Simulation summary

C-type yttrium(III) oxide, Se-for-O substitution
functional: DD-RSH-CAM
remark: this charge state isn't settled
minimum Se–O interatomic distance in charge state +6: 1.66 Å
displacement of Se from the lattice site in charge state +6: 2.40 Å
minimum Se–O interatomic distance in charge state +4: 1.75 Å
displacement of Se from the lattice site in charge state +4: 2.04 Å
minimum Se–O interatomic distance in charge state +2: 1.82 Å
displacement of Se from the lattice site in charge state +2: 1.36 Å

rutile tin(IV) oxide, Se-for-O substitution
functional: DD-RSH-CAM
remark: this charge state isn't settled
minimum Se–O interatomic distance in charge state +6: 1.68 Å
displacement of Se from the lattice site in charge state +6: 1.69 Å
minimum Se–O interatomic distance in charge state +4: 1.72 Å
displacement of Se from the lattice site in charge state +4: 1.64 Å
minimum Se–Sn interatomic distance in charge state 0: 2.38 Å
displacement of Se from the lattice site in charge state 0: 0.57 Å